{"formula": "Be2CdZn2S5", "sg": "R3m", "case": "+3% biaxial strain in the (11-20) plane", "xc": "MACE-MPA-0 (machine-learned potential)", "remark": "without LO-TO splitting", "highest phonon wavenumber at q = 0 (without LO–TO splitting) [cm⁻¹]": 545}
{"formula": "Ta2Ti2GeSi", "sg": "P4mm", "xc": "DFT-HSE06", "remark": "without LO-TO splitting", "highest phonon wavenumber at q = 0 (without LO–TO splitting) [cm⁻¹]": 421}
{"formula": "trigonal CsIO6Pt", "sg": "P312", "xc": "MACE-MPA-0 (machine-learned potential)", "remark": "without LO-TO splitting", "highest phonon wavenumber at q = 0 (without LO–TO splitting) [cm⁻¹]": 591}
{"formula": "rhombohedral As3Be4Na", "sg": "R-3m", "xc": "PET-OMat-S (machine-learned potential)", "remark": "without LO-TO splitting", "highest phonon wavenumber at q = 0 (without LO–TO splitting) [cm⁻¹]": 604}